Calculated properties

crystal  symmetry  theory  formation enthalpy [eV atom⁻¹]
NaAgSe  P4/nmm  HSEsol  -0.7
K2MnWO5  P4mm  r²SCAN+U  -2.1
LaOs2P2  I4/mmm  PBE  -0.8
Be4SiN4  P-4m2  r²SCAN  -1.2
MgMnVTe3  Amm2  r²SCAN  -0.7
CsCl-type lithium auride  -  r²SCAN  -0.5
Ba2LaRuO6  R-3  r²SCAN  -2.7
Lu3ZnGa3Si2O14  P321  HSE06  -2.7
Ni2TiS3  P-3m1  r²SCAN+rVV10  -0.9
BaCdBiSb  I4/mmm  r²SCAN  -0.7
CoNiH2  P4/mmm  r²SCAN  0.1
Ti4Be3Si3  P21/m  r²SCAN  -0.6
SrCoO2  I-42d  r²SCAN+U+rVV10  -2.1
Sr3Mn2Ni4As6  I4/mmm  r²SCAN  -0.8
CaFe3O5  Cmcm  r²SCAN+U  -2.0
CuPSe4  C2/c  r²SCAN  -0.1
Fe2OBr4  C2/m  PBE+U  -0.8
Ta2S  P4/nmm  r²SCAN+rVV10  -0.7
KIOF4  P1  r²SCAN  -1.9
TiNbMo  P4/nmm  r²SCAN  -0.1
Cs2ZnGeO4  I-4  r²SCAN+U  -1.9
KMo3Te3  P63/m  r²SCAN  -0.6
Mo4PtB4  P-4m2  PBE  -0.4
BaFe4O5  Immm  r²SCAN+U  -1.7